DFT results

SOGGA gives La2Au4Zn2AlGa (C222) an enthalpy of formation of -0.60 eV per atom.
r2SCAN meta-GGA predicts that barium at the lanthanum position (BaLa) (3-fold site) in La5Ru2Zn (Fmmm) (1 in 20) has a substitution energy of 0.66 eV.
DFT (PBEsol) gives Pd4Au3Sn2 (C2/m) a K0 of 164 GPa.
HSE06 hybrid DFT predicts that iron at the silicon position (FeSi) in γ-pentaniobium trisilicide (1 in 12) has a density of electronic states g(E) within roughly 0.4 eV on either side of the Fermi level of 0.476 states/eV per atom.
HSE06 hybrid DFT gives α-SrGeP2O8 a calculated largest energy gap near the Fermi level of 6.516 eV and a calculated gap between the highest occupied and lowest unoccupied levels of 6.516 eV.
r2SCAN meta-GGA gives Hf4AuZnN2(11-20) surface (P-6m2) (6.4 Å film) a mean nearest-neighbour distance of 2.258 Å, a geometric slab thickness excluding atomic radii of 5.276 Å and a shortest interatomic distance of 2.057 Å.
r2SCAN meta-GGA predicts that the (11-20) surface of AgCu3Ni2Sn2 (R-3m) (8.6 Å film) has a surface energy of 1.00 J/m².
PET-MAD-S 1.6 (machine-learned potential) predicts that the (110) surface of Y3Te2Se (I4/mmm) (5.9 Å film) has a surface energy of 0.31 J/m².